Calculated properties

compound  space group  system  method  distance from B to O (the 4th nearest O among the neighbors of B and of its starting site) [Å]  stretching force constant between B and O (the 4th nearest O among the neighbors of B and of its starting site) [eV/Å²]  distance from B to O (the 5th nearest O among the neighbors of B and of its starting site) [Å]  stretching force constant between B and O (the 5th nearest O among the neighbors of B and of its starting site) [eV/Å²]  distance from B to O (the 6th nearest O among the neighbors of B and of its starting site) [Å]  stretching force constant between B and O (the 6th nearest O among the neighbors of B and of its starting site) [eV/Å²]
ZnInGaO4  R3m  B on In's site, ordered model, charge +3, 1 unpaired electron, B relaxed off the site  HSE06  1.51  8.5  2.46  2.4  3.01  0.3